Simulation summary

Hf2VS4 (space group C2/m)
functional: r²SCAN
nearest-neighbour V–S distance: 2.46 Å
nearest-neighbour Hf–S distance: 2.52 Å

Cs2RbTlO3 (space group #12)
functional: r2SCAN+rVV10
nearest-neighbour Tl–O distance: 2.12 Å
nearest-neighbour Cs–O distance: 2.76 Å
nearest-neighbour Rb–O distance: 2.89 Å

Eu(OH)I (space group C2/m)
functional: r²SCAN
nearest-neighbour O–H distance: 0.97 Å
nearest-neighbour Eu–O distance: 2.46 Å
nearest-neighbour H–I distance: 3.07 Å

Ba3Ag2In3 (space group #12)
functional: r²SCAN
nearest-neighbour Ag–In distance: 2.81 Å
nearest-neighbour Ba–Ag distance: 3.24 Å
nearest-neighbour Ba–In distance: 3.63 Å

C10H16Cl4Se (space group #15)
functional: r2SCAN+rVV10
nearest-neighbour C–H distance: 1.09 Å
nearest-neighbour C–Cl distance: 1.80 Å
nearest-neighbour C–Se distance: 1.99 Å
nearest-neighbour Se–Cl distance: 2.39 Å

WRh6Sn (space group #123)
functional: r²SCAN
smallest rhodium–rhodium separation d_min: 2.67 Å
nearest-neighbour W–Rh distance: 2.67 Å
nearest-neighbour Rh–Sn distance: 2.74 Å

ZnH2Se2O8 (space group #14)
functional: r²SCAN
nearest-neighbour H–O distance: 1.00 Å
nearest-neighbour Se–O distance: 1.62 Å
nearest-neighbour Zn–O distance: 2.06 Å

LaIn2Pb (space group #123)
functional: r²SCAN
smallest indium–indium separation d_min: 3.37 Å
nearest-neighbour La–Pb distance: 3.37 Å